Computed values

1. PbSr2BaI8 (space group P2/m, no. 10): r²SCAN+rVV10 Ba 5p electron count per atom (filled states) 6.0, Ba 5p-band center vs. VBM (occupied states) -12.31 eV, Pb 6s electron count per atom (filled states) 2.0, Pb 6s-band center vs. VBM (occupied states) -6.76 eV, Pb 6p electron count per atom (filled states) 1.5, I 5p electron count per atom (filled states) 5.6
2. Zr4GeP (space group P4/mcc): r²SCAN free-carrier plasma energy without interband screening 3.32 eV, minimum unscreened plasma energy over polarizations 1.86 eV, lowest plasmon energy 17.73 eV, solar-weighted absorptance of an optically thick sample 44 %, daylight transmittance of a 10 nm film 24 %, width of the hyperbolic frequency range 0.00 eV
3. HfBaN2 (space group P4/nmm, no. 129): r²SCAN electron density-of-states effective mass 1.0 m₀, conduction-band effective DOS at 300 K 2.5e+19 cm⁻³, E_CB2 − E_CB1 0.10 eV, hole mass 0.84 m₀, hole density-of-states effective mass 3.0 m₀, NV (300 K) 1.3e+20 cm⁻³
4. Ga2Sr4O7 (space group P21/c, no. 14): HSE calculated E_gap 4.79 eV
5. Sc10Ge3Te3 (space group P-62m, no. 189): r²SCAN elastic tensor component C11 161 GPa, elastic tensor component C12 62.3 GPa, elastic tensor component C13 36.1 GPa, elastic tensor component C33 147 GPa, elastic tensor component C44 46.0 GPa
6. MoFr3F6 (space group Fm-3m, no. 225): r²SCAN+U Mo–F nearest-neighbor distance 2.06 Å, Fr–F nearest-neighbor distance 2.86 Å
7. AuTi4SiN2 (space group P-6m2, no. 187): r²SCAN atomic volume 12.8 Å³ per atom
8. AcScPd2Ga2 (space group P-3m1): r²SCAN electronic density of states at the Fermi level N(EF) 0.69 per eV per atom
9. K4YNp3Se8 (space group R-3m): r²SCAN+rVV10 average Bader volume per K atom 21.4 Å3, average Bader volume per Y atom 15.6 Å3, average Bader volume per Np atom 22.3 Å3, average Bader volume per Se atom 38.8 Å3
10. Pb2YSbO6 (space group C2/c): r²SCAN elastic tensor component C46 11.6 GPa
11. Ag2RhLa (space group I4/mmm, no. 139): r²SCAN shortest Ag–Ag bond length 2.84 Å, La–Rh nearest-neighbor distance 2.84 Å
12. La5O2NS4 (space group C2/m, no. 12): r²SCAN La 5d electron count per atom (filled states) 1.5, La 5d-band center vs. VBM (occupied states) -2.84 eV, La 4f electron count per atom (filled states) 0.2, La 4f-band center vs. VBM (occupied states) -1.84 eV, O 2p electron count per atom (filled states) 4.7, O 2p-band center vs. VBM (occupied states) -3.03 eV
13. Cd2BiNaCl8 (space group P2/m, no. 10): r²SCAN+rVV10 electron density-of-states effective mass 1.1 m₀, conduction-band effective DOS at 300 K 2.7e+19 cm⁻³, E_CB2 − E_CB1 0.64 eV, hole mass 2.1 m₀, hole density-of-states effective mass 3.5 m₀, NV (300 K) 1.7e+20 cm⁻³
14. AlLiKRbF6 (space group R-3m, no. 166): r²SCAN average Bader volume per Rb atom 21.8 Å3, average Bader volume per K atom 17.9 Å3, average Bader volume per Li atom 3.1 Å3, average Bader volume per Al atom 3.0 Å3, average Bader volume per F atom 13.9 Å3
15. Nb2Ba6O11 (space group P1, no. 1): r²SCAN electron density-of-states effective mass 2.9 m₀, conduction-band effective DOS at 300 K 1.2e+20 cm⁻³, E_CB2 − E_CB1 0.01 eV, hole mass 11 m₀, hole density-of-states effective mass 14 m₀, NV (300 K) 1.4e+21 cm⁻³
16. Cu3MoO9S (space group Pnma, no. 62): r²SCAN electron band mass 10.00 m₀
17. Al3AgSc4 (space group P4/mmm, no. 123): r²SCAN Fermi-level DOS projected onto Sc 3d orbitals (per eV per Sc atom) 1.01, Fermi-level DOS projected onto Ag 4d orbitals (per eV per Ag atom) 0.18, Fermi-level DOS projected onto Al 3p orbitals (per eV per Al atom) 0.23
18. FeSCl7 (space group P21/c, no. 14): r²SCAN+U+rVV10 avg. Bader charge (Fe) 1.61 e, avg. Bader charge (S) 0.97 e, avg. Bader charge (Cl) -0.37 e
19. Sn4IrRh3Ca2 (space group P-4m2, no. 115): r²SCAN intensity reflection coefficient at 450 nm 46 %, intensity reflection coefficient at 550 nm 54 %, intensity reflection coefficient at 633 nm 62 %, intensity reflection coefficient at 650 nm 64 %
20. Fe2RbCsBr8 (space group P-1, no. 2): r²SCAN+U+rVV10 Fe–Br nearest-neighbor distance 2.35 Å, Rb–Br nearest-neighbor distance 3.39 Å, Cs–Br nearest-neighbor distance 3.55 Å
21. Sr3In9Sn2 (space group Immm): r²SCAN Fermi-level DOS projected onto Sr 4d orbitals (per eV per Sr atom) 0.35, Fermi-level DOS projected onto In 5s orbitals (per eV per In atom) 0.085, Fermi-level DOS projected onto In 5p orbitals (per eV per In atom) 0.29, Fermi-level DOS projected onto Sn 5s orbitals (per eV per Sn atom) 0.071, Fermi-level DOS projected onto Sn 5p orbitals (per eV per Sn atom) 0.36
22. Sr2Pt4AuSb3 (space group P-4m2): r²SCAN Drude plasma frequency 4.35 eV, root-mean-square Fermi velocity 6.58 ×10⁵ m/s, interconnect figure of merit ρλ 17.5 ×10⁻¹⁶ Ω m², minimum plasma frequency 3.25 eV, maximum plasma frequency 4.81 eV, ρλ along the most favorable axis 14.3 ×10⁻¹⁶ Ω m²
23. Co3PtTe8 (space group C2/m): r²SCAN+rVV10 average Bader volume per Co atom 12.3 Å3, average Bader volume per Pt atom 20.6 Å3, average Bader volume per Te atom 27.6 Å3
24. Ir3Ce (space group R-3m, no. 166): r²SCAN total spin moment (SOC included) 0.09 μB per formula unit